First-principles data

crystal, space group, functional, colour CIELAB (L*), colour CIELAB (a*), colour CIELAB (b*), colour CIELAB (C*)
Ru3Sc4Sn, No. 166, r2SCAN, 72, 2, 1, 2
W2TeSe3, Pm, r²SCAN+rVV10, 64, 3, -5, 6
Am2NpO6, No. 164, r²SCAN+U, 42, -2, 1, 2
Bi2SiZr6, No. 189, r2SCAN, 78, 3, 19, 20
Ga4IrSr, No. 63, r2SCAN, 84, 1, 3, 3
Ti2ON, P4/mmm, r2SCAN, 94, 0.00, 8, 8
Cu4LaPd, No. 216, r2SCAN, 79, -3, 4, 5
GaPt2Si2, No. 194, r2SCAN, 71, 5, -1, 5
GaSiSr, No. 194, r2SCAN, 67, -5, -9, 10
Mg2Ru2Sn, No. 127, r2SCAN, 75, 0.00, 1, 1
Sc2MgPd, P4/mmm, r2SCAN, 76, 2, 9, 9
N5ScTi4, No. 71, r2SCAN, 77, 11, 57, 58
AlLa2Ru3, No. 194, r2SCAN, 83, -1, 4, 4
SrY3, No. 187, r2SCAN, 80, -2, -1, 2
LiTl, No. 64, r2SCAN, 88, 0.00, -1, 1
CoIrO8Rh2, No. 10, r²SCAN+U, 60, -5, -3, 6